CaRu2C2(100) surface [I4/mmm, tetragonal], 5.7 Å slab by r²SCAN → mean density of states in a window of roughly ±0.2 eV centred on E_F 0.466 states/eV per atom
TiNi4(110) surface [I4/m, tetragonal], 11.9 Å slab by HSE06 → workfunction 4.1 eV
HfPt2S6 [R-3, rhombohedral], two-dimensional structure, 2 monolayers by HSE06+D3 → calculated energy gap 2.4 eV
MgHOF [Pnma] by HSE06 → calculated width of the largest electronic gap close to E_F 6.839 eV, calculated energy gap between occupied and unoccupied states 6.839 eV